DFT results

When a Ga atom (bonded to 4 O; 3.28 Å from the defect) at interstitial H (charge -1; as H on metal; nearest metals Ga at 1.6 Å, Zn at 2.0 Å, Zn at 2.4 Å, Ga at 3.1 Å and Zn at 3.1 Å) in InGaZnO4 (amorphous, quench rate = 3 K/ps) is calculated with HSE06 on r²SCAN geometries (remark: such values missed their lab check; a learned potential made the glass; usually not the lowest form at this charge; the sign means little, as η is near 1), the C_Q(⁷¹Ga) is -25.2 MHz.